Computed values

r2SCAN molecular dynamics gives the recoil ejection of SiHO2 from the surface of H-terminated Si0.5Ge0.5(100)-(2×1), one H per dimer atom, with added O at 6.5 nm⁻² (kick along the outward normal to the group SiHO2 as a whole with ligands that it shared with its neighbours, which has 1 Si-O, 1 O-Ge and 1 O-Si bonds to the surface and whose Si lies 1.21 Å below the highest atom, 1.22 nm² cell at 0 K, one trajectory after a recoil of 16.16 eV) a rise of the SiHO2 (at 7.74 fs) of 0.530 Å, a rise of the SiHO2 (at 16.42 fs) of 1.03 Å, a rise of the SiHO2 (at 26.92 fs) of 1.53 Å, a rise of the SiHO2 (at 38.92 fs) of 2.02 Å, a rise of the SiHO2 (at 52.79 fs) of 2.52 Å and a rise of the SiHO2 (at 68.34 fs) of 3.02 Å.